Simulation summary

At the DFT-r2SCAN level, a nearest-neighbor Ge_Si–O_i pair in alpha-quartz SiO2 (defect charge of -2) shows a Bader charge of O (one atom 0.6 Å from the defect's centre) of -1.48 e, a Bader charge of Si (one atom 1.2 Å from the defect's centre) of 3.24 e, a Bader charge of O (one atom 1.8 Å from the defect's centre) of -1.61 e, a Bader charge of O (one atom 2.3 Å from the defect's centre) of -1.42 e, a Bader charge of O (one atom 2.5 Å from the defect's centre) of -1.62 e and a Bader charge of Si (one atom 2.6 Å from the defect's centre) of 3.24 e.